At the MVS level, CrBaF6 (R-3m, No. 166) (-1% biaxial strain in the (0001) plane) shows a net magnetic moment μ of 0.25 μB/atom.
According to DD-r2SCANH, Gd2Si2O7 (C2/m) has a net magnetic moment μ of 1.27 μB/atom.
At the r2SCAN+D3(BJ) level, YTiInGa (F-43m) (on the lattice of YScInGa) shows a net magnetic moment μ of 0.47 μB/atom.
At the LDA level, CdCo3N (Pm-3m, No. 221) shows a net magnetic moment μ of 0.60 μB/atom.